Task: estimate the ωB97X-D3(BJ) result for gaseous Ta(CH3C(CH2)(CH3)N)(N(CH3)2)3.
Answer: electric dipole moment 1.90 D